First-principles data

hafnium silicate in P2
functional: DFT-r2SCAN
unit-cell parameter a: 5.695 Å
cell length b: 6.155 Å
cell parameter along the c axis: 9.468 Å
density ρ: 4.064 g/cc
mean NN distance: 1.702 Å
lattice angle β of the conventional cell: 92.04 degrees
measured: HfSiO4 (zircon type (hafnon), I41/amd): density = 6.97 g/cm³ (synthetic)

Ta2Nb3CN4 in P3m1
functional: DFT-PBE
unit-cell parameter a: 2.975 Å
cell parameter along the c axis: 14.40 Å
density ρ: 10.66 g/cc
mean NN distance: 2.227 Å

chalcopyrite copper gallium diselenide in I-42d
functional: DFT-r2SCAN
unit-cell parameter a: 5.610 Å
cell parameter along the c axis: 11.10 Å
density ρ: 5.536 g/cc
mean NN distance: 2.415 Å
shortest Ga–neighbor distance in the first coordination shell: 2.432 Å
longest Ga–neighbour distance in the first coordination sphere: 2.432 Å
measured: a = 5.61 Å (chalcopyrite, 300 K), density = 5.56 g/cm³ (chalcopyrite)

CrRu2Si in Fm-3m
functional: DFT-PBEsol
remark: not the ground state
unit-cell parameter a: 5.861 Å
density ρ: 9.311 g/cc
mean NN distance: 2.538 Å

TiNbGe2Si2 in C2, +1% [100] uniaxial strain
functional: DFT-PBEsol
unit-cell parameter a: 4.927 Å
cell length b: 8.407 Å
cell parameter along the c axis: 4.978 Å
density ρ: 6.330 g/cc
mean NN distance: 2.577 Å
shortest Ge–neighbor distance in the first coordination shell: 2.563 Å

NiAg2Hg in C2/m, biaxially strained by -0.8% in the (100) plane
functional: DFT-PBE
unit-cell parameter a: 10.22 Å
cell length b: 2.960 Å
cell parameter along the c axis: 4.702 Å
density ρ: 11.67 g/cc
mean NN distance: 2.720 Å
shortest Hg–neighbor distance in the first coordination shell: 2.778 Å

MoGeSi in I4mm
functional: DFT-PBEsol
unit-cell parameter a: 3.246 Å
cell parameter along the c axis: 8.011 Å
density ρ: 7.736 g/cc
mean NN distance: 2.619 Å

SiGe in Imm2, -0.5% biaxial strain in the (010) plane
functional: DFT-PBEsol
unit-cell parameter a: 3.902 Å
cell length b: 3.934 Å
cell parameter along the c axis: 27.49 Å
density ρ: 3.964 g/cc
mean NN distance: 2.384 Å
shortest Si–neighbor distance in the first coordination shell: 2.357 Å